Task: estimate the HSE06-D3(BJ)//r²SCAN+rVV10 result for the etch step (*Si)2(*SiF)SiF + CF2(g) → (*Si)2SiF-CF2-*SiF (CF2 inserting into the Si-Si dimer bond) on Si(100)-(2×1), with one F on each dimer atom (1.18 nm² cell) (remark: not checked against measurements).
Answer: initial-state adsorption energy Ead (negative for binding) -0.27 eV and energy of the product state with respect to the non-interacting reactants -2.51 eV

Task: estimate the ωB97M-V//r²SCAN+rVV10 result for the etch step (*NH)3SiF + CH3F(g) → (*NH)2SiF2 + *NH(CH3) (CH3F breaking the Si-N back bond; NH in place of three of the site's O neighbours) on α-cristobalite SiO2(101) with 4.9 single silanols per nm² (1.63 nm² cell) (remark: not checked against measurements).
Answer: binding energy of the reactant on the surface before reaction (negative if bound) -0.38 eV and reaction energy ΔEr from the isolated reactants to the product -0.57 eV